compound  space group  functional  density of states within about 0.2 eV of the Fermi level [states/eV per atom]
ordered Zr0.25Hf0.75Si  Pmm2  PW91  0.445